Simulation summary

Calculations on the monoclinic Ba$_2$Cu$_2$HfSe$_5$ (31$\bar{1}$) surface (C2/m) (Cu termination above Ba) with r²SCAN+rVV10 yield a specific surface energy of 0.46 J m⁻².

With DFT-HSE06, we obtain for the (101) surface of Ag2MgSiTe4 (I-42m) (ending in half a plane of Mg over Te, from the bulk band edges) an ionization potential (IP) of 5.79 eV.

Calculations on oxygen-site nitrogen ($\mathrm{N_{O}}$) in fresnoite (Ba$_2$TiSi$_2$O$_8$) (site multiplicity 2, Wyckoff letter b, coordinates 0.5, 0, 0.37) with r²SCAN with HSE06 band edges yield a full width at half maximum of the emission band at room temperature for electron capture at charge 0 of 0.74 eV.

Calculations on a random mixed crystal of CuAl$_x$In$_{1-x}$S$_2$ (x = 0.875) (I$\bar{4}$2d) with DFT-r2SCAN yield a mean nearest-neighbor Al–S bond distance of 2.27 Å and a mean nearest-neighbor In–S bond distance of 2.46 Å.

With DFT-r2SCAN, we obtain for the tetragonal EuRhSi$_3$ (100) surface (I4mm) (EuRhSi$_3$ termination above EuRhSi$_3$) a change in distance of the outermost Eu atoms from the slab midplane on relaxation of -0.03 Å and a change in distance of the outermost Rh atoms from the slab midplane on relaxation of -0.05 Å.

Calculations on the alpha-quartz-type BAsO$_4$ (10$\bar{1}$2) surface (O termination above O and BAsO$_4$, from the bulk band edges) with DFT-r2SCAN yield an ionization potential (IP) of 10.33 eV.

Calculations on magnesium on the zinc site ($\mathrm{Mg_{Zn}}$) in tetragonal MgZnSe$_2$ (P$\bar{4}$m2) (at the chemical potential limit most favorable to the defect) with r²SCAN+rVV10 with HSE06 band edges yield a formation energy ΔE$_f$ with the Fermi level at the center of the bandgap of -0.01 eV.

Calculations on monoclinic Ca$_2$NiNbO$_6$ (P2$_1$/m) with DFT-r2SCAN yield an atomic volume of 11.3 Å³/atom.

Calculations on a zirconium monovacancy paired with oxygen-site fluorine ($\mathrm{V_{Zr}}$–$\mathrm{F_{O}}$) in baddeleyite (ZrO$_2$) with DFT-r2SCAN (remark: F_O–v_Zr can rearrange into a lower defect) yield a lowest energy found at a separation of 4.91 Å relative to the nearest-neighbor pair (charge state -3) of 0.91 eV and a lowest energy found at a separation of 5.02 Å relative to the nearest-neighbor pair (charge state -3) of 0.90 eV.

With DFT-r2SCAN, we obtain for gold hopping between interstitial positions in tetragonal SnO (P4/nmm) (tetragonal, +1 charge state) a barrier to migration along the (0 0 1) plane of 0.30 eV and an upper bound to the energy barrier for migration in three dimensions of 2.91 eV.

With r²SCAN with HSE06 band edges, we obtain for Cl on O's site in celestine (SrSO4) (Pnma) (site 4c at 0.2 0.25 0.54) a number of unpaired electrons in the +1 charge state of 0.00, a number of unpaired electrons in the 0 charge state of 1 and a number of unpaired electrons in the -1 charge state of 0.00.

Calculations on oxygen-site fluorine ($\mathrm{F_{O}}$) in rhombohedral Ca$_3$(PO$_4$)$_2$ (R$\bar{3}$m) (Wyckoff 6c, x = 0, y = 0, z = 0.32) with DD-RSH-CAM yield a trap level E$_t$ − E$_v$ (+/−) of 6.60 eV and a trap depth E$_c$ − E$_t$ (+/−) of 2.95 eV.